According to MS0, C1 Sn7 (Pmm2) has a cell volume per atom of 29.3 Å3/atom.
At the MACE-MPA-0 (machine-learned potential) level, Cu5 Ta3 (P4/mmm) shows a cell volume per atom of 14.3 Å3/atom.